K3BiO4 (space group P-1), (100) surface, 12.1 Å film / PBEsol / ionization potential (IP) 4.37 eV